DFT results

| Compound | Space group | Method | Remark | Energy of mixing from LaLuO3 and YLuO3 in the Pnma structure [meV/atom] |
|---|---|---|---|---|
| La3YLu4O12 | Pm | HSE06 | doubtful: it includes the strain energy of another functional's geometry | 5.896 |